First-principles data

(Ca, Si)-codoped w-GaN with Ca on 12.5% and Si on 12.5% of cation sites, σ = 0, monodomain, single SQS configuration, Ga36Ca6Si6N48 by LDA (remark: not checked against measurements) -> e33 piezoelectric coefficient 0.92 C/m², e31 piezoelectric coefficient -0.40 C/m², e15 piezoelectric coefficient -0.35 C/m², thin-film piezoelectric stress constant e31,f (clamped) -0.71 C/m²
the gas-phase dissociative ionization e⁻ + dmap → CH2NMe2⁺ + MeCHO + 2 e⁻, parent molecule: 1-dimethylamino-2-propoxyl radical by PBE0-D3(BJ)//ωB97X-D3(BJ) (remark: not checked against measurements) -> 0 K thermochemical threshold energy 5.76 eV
polar orthorhombic HfO2 (space group Pca2_1) with 3.12% of the cations replaced by Nb and 1.56% of the anions replaced by N, zero external stress, single Hf31NbO63N SQS cell, concerted ferroelectric switching by O migration across the cation layers via Pbcm by GGA-PBEsol (remark: the same calculation in r2SCAN+rVV10 missed its lab check; real films switch at far lower fields) -> intrinsic coercive field from the maximum slope of the switching path, forward 20.4 MV/cm, intrinsic coercive field from the maximum slope of the switching path, backward 20.4 MV/cm
α-AlF3(01-12) with one added AlF3 unit, ligand transfer F* + AlCl2(CH3) → Cl* + AlFCl(CH3), which hands Cl to the added Al atom (originally bonded to 5 F), 1.92 nm² cell by r²SCAN+rVV10 (remark: not checked against measurements) -> E_ads before reaction (negative = bound) -2.81 eV, ΔE_rxn (separated reactants → separated products) 0.31 eV, final-state energy before desorption, relative to the separated reactants -1.60 eV, energy to desorb the gaseous product 1.90 eV, E_rxn for the most stable form of the surface found, isolated reactants to isolated products 0.07 eV
gas-phase reaction CH2F2 → CH2F + F by PBE0-D3(BJ) -> bond dissociation energy at 298 K (as an enthalpy) 485.0 kJ mol⁻¹, ΔS_rxn at 298 K and 1 bar 143 J/(mol K)
electron-attachment-induced dissociation of gaseous SiCl2(AsH3) into Cl and isomerized SiCl(AsH3)⁻ by ωB97M-V//ωB97X-D3(BJ) (remark: not checked against measurements) -> 0 K thermochemical threshold energy 1.08 eV
perovskite-type SrZrO3, orthorhombic Pnma film, (001) epitaxy, isotropic in-plane strain +2%, pseudocubic axes b ≥ a by GGA-PBEsol (remark: the same calculation in PBEsol on the r2SCAN+rVV10 structure missed its lab check) -> electronic dielectric constant along a 4.69, electronic dielectric constant ε∞ along b 4.69, optical-frequency dielectric constant for E ∥ c 4.64
one Ar atom on free-standing graphene with a divacancy whose 4 rim atoms are replaced by O, at the penetration transition state by r²SCAN+rVV10 -> distance from the centre plane of the sheet 0.00 Å, distance to the centre of the defect measured parallel to the sheet 0.02 Å, net Bader charge of argon 0.01 e, distance from the guest Ar to the nearest O atom in the sheet 2.36 Å, distance from the guest Ar to the nearest C atom in the sheet 2.70 Å, mean outward in-plane relaxation of the nearest atoms around the opening, away from the guest 0.15 Å
gaseous RuCl3(NH2), name: amidotrichlororuthenium by ωB97M-V//ωB97X-D3(BJ) -> cation relaxation energy (E_relaxed − E_neutral geometry) -0.15 eV
amorphous In-Ga-Zn oxide (In:Ga:Zn = 1:3:2), In atom (bonded to 6 O; to 5 O without the defect; 2.77 Å from the defect) at interstitial H (charge +1; as a hydroxyl; nearest metals Ga at 2.5 Å, Zn at 2.7 Å, In at 2.8 Å, Ga at 3.4 Å and Ga at 3.4 Å) by LAK on r²SCAN geometries (remark: such values missed their lab check, which had only other elements; a learned potential made the glass) -> C_Q(¹¹⁵In) 306 MHz
gas-phase reaction ZrBr4 + NH3 → ZrBr3(NH2) + HBr by transition-state theory on ωB97M(2)//PBE0-D3(BJ) (remark: not checked against measurements; the barrier from the reactants' complex may be much higher) -> log10(k_obs/s⁻¹) under pseudo-first-order conditions, 100 Pa co-reactant, 200 °C -6.0, log10(k_obs/s⁻¹) under pseudo-first-order conditions, 100 Pa co-reactant, 300 °C -4.3, log10(k_obs/s⁻¹) under pseudo-first-order conditions, 100 Pa co-reactant, 400 °C -3.1
vacancy-compensated Ca-doped HfO2 (monoclinic, P21/c) with 6.25% Ca on cation sites and 3.12% vacancies on O sites, unstressed, disorder represented by a single Hf30Ca2O62 quasirandom cell by r²SCAN (remark: not checked against measurements) -> energy relative to the polar o-phase (Pca2_1) -43.1 meV per formula unit
aqueous cleavage of the Ti-N bond of Ti(OH)3-NHTi(OH)3 (a cluster model of the oxidised surface of a nitride of Ti) by HO2⁻ (keeping its O-O bond), with 3 extra explicit water molecules and 1 M etchant, route where the new group first attaches to the metal by r²SCAN-D4/SMD//B3LYP-D4 (remark: this method missed its lab check; includes the metal's uptake of water; the metal may hold too few waters; forms with a further bridge, which can be much lower, were left out) -> Gibbs free energy of the product complex relative to the separated reactants at 25 °C -146.6 kJ mol⁻¹
Lu-doped wurtzite GaN with Lu on 33.3% of cation sites, unstressed, disorder represented by a single Ga32Lu16N48 quasirandom cell by HSE (remark: the same calculation in r2SCAN+rVV10 missed its lab check) -> ε∞ (E ⊥ c) 5.41, extraordinary component of the high-frequency dielectric tensor, E ∥ c 5.54
reaction CoCp2* → Co(cyclo[CCHCHCHCH])(Cp)* + H* on Co/Si-terminated CoSi(100) by RPBE//rev-vdW-DF2 -> forward activation barrier from the adsorbed reactant 0.39 eV, transition-state energy referenced to the vapour-phase reactant 0.10 eV
Sn(NMe2)4 adsorbed on bare InP(110), coverage 0.68 per nm², reacted: split into SnC6H18N3 (on In) and C2H6N (on P), 1 Sn-N bond opened by RPBE-D3//r²SCAN+rVV10 (remark: the same calculation in r2SCAN+rVV10 missed its lab check; other products may be lower) -> E_ads for reactive adsorption from the gas phase (negative if exothermic) -2.13 eV
the reaction SiClCH3* → SiCH3* + Cl* on Si-terminated C54-TiSi2(111) by rev-vdW-DF2 (remark: this method missed its lab check) -> forward activation barrier from the adsorbed reactant 0.46 eV
(Li, Al)-codoped w-ZnO with Li on 25% and Al on 25% of cation sites, unstressed, disorder represented by a single Zn24Li12Al12O48 quasirandom cell by r²SCAN+rVV10 -> mean Bader charge on Zn atoms 1.28 e, mean Bader charge on Li atoms 0.89 e, mean Bader charge on Al atoms 2.56 e, mean Bader charge on O atoms -1.50 e
hydroxylated monoclinic ZrO2(-111), with 4.5 bridging OH per nm², reaction O-H* + SiCl4 → O-SiCl3* + HCl (first ligand exchange), 1.33 nm² cell by rev-vdW-DF2//r²SCAN+rVV10 (remark: r2SCAN+rVV10 missed its lab check on barriers; the products lie above the transition state; the saddle covers only part of the step) -> activation barrier from the adsorbed state 0.55 eV, energy of the transition state above the separated reactants -1.02 eV, overall kinetic barrier for reaction and desorption (largest cumulative climb between any state and a later one) 0.58 eV
gaseous ZnH(OEt), name: ethoxohydridozinc by CCSD(T)//ωB97X-D3(BJ) (remark: not checked against measurements; the ion is at best metastable) -> adiabatic electron affinity (AEA) -0.09 eV, vertical detachment energy of the anion 0.83 eV
amorphous InGaZnO4, O atom (neighbours Ga at 1.81 Å (which has 4 O), Ga at 1.94 Å (5 O), In at 2.07 Å (5 O)), defect-free, quenched sample 6, 1 eV broadening, energy scale calibrated to ZnO's measured peak by r²SCAN with half a core hole (remark: not checked against measurements; a learned potential made the glass) -> O K-edge absorption intensity at the top of peak 1 of 4 (as a cross section) 0.98 Mb, O K-edge XAS peak cross-section (peak 2 of 4) 0.84 Mb, maximum cross-section of the 3rd of 4 peaks in the O K-edge absorption spectrum 0.92 Mb, σ_abs at the 4th of 4 O K-edge maxima 0.72 Mb
initially adsorbate-free β-Ga2O3(010) surface in a rearranged configuration, with O atoms replaced at an areal density of 0.7 nm⁻², each by 2 F, reaction O(surface) + 2 HF(g) → 2 F(surface) + H2O(g), periodic surface cell, 1.37 nm² in area by r²SCAN+rVV10 (remark: not checked against measurements; a rebuilt layer, which a real surface needn't reach) -> ΔEr averaged over coverage from 0 to this value -2.51 eV
reaction [Ga(H2O)6]³⁺ + C3H5O3⁻ ⇌ [Ga(C3H5O3)(H2O)4]²⁺ + 2 H2O in aqueous solution, ligand, in any protonation state: L-lactate by ωB97M-V/SMD//B3LYP-D4 with 12 explicit outer waters (remark: this method missed its lab check; the method's mean absolute error on like measurements is 1.8 log units) -> log K for binding at 25 °C 6.7, standard Gibbs free energy of reaction at 25 °C -38.4 kJ mol⁻¹
Ru(0001), with a quarter layer of O in hcp hollows (2×2), F atom (in C4F5; bonded to C, and to Ru of the surface) of reacted hexafluorobutadiene (split into F (on Ru) and C4F5 (on O and Ru)), coverage 0.99 per nm² by RPBE ΔSCF on r²SCAN+rVV10 geometries (remark: not checked against measurements; other products may be lower) -> F 1s binding energy plus the adsorbate-free surface's work function, minus the 1s binding energy of F bonded to C in gaseous C4F6 at 1.31 Å from its heavy neighbor -4.19 eV